DFT results

compound & symmetry & functional & result \\
\hline
Ag2ZrSeS2 & C2/m & r2SCAN meta-GGA & mean atoms-in-molecules (AIM) basin volume for Ag 21.1 Å³; mean atoms-in-molecules (AIM) basin volume for Zr 13.2 Å³; mean atoms-in-molecules (AIM) basin volume for Se 26.5 Å³; mean atoms-in-molecules (AIM) basin volume for S 27.9 Å³ \\
Zr2Pd2Ga3 & C2/m & r2SCAN meta-GGA & electric field gradient Vzz at Zr 0.35 ×10²¹ V/m²; η of the EFG at Zr 0.88; absolute value of the nuclear quadrupole coupling constant of zirconium 1.50 MHz; max. NQR freq. (Zr) 0.403 MHz; electric field gradient Vzz at Pd -4.79 ×10²¹ V/m²; η of the EFG at Pd 0.15 \\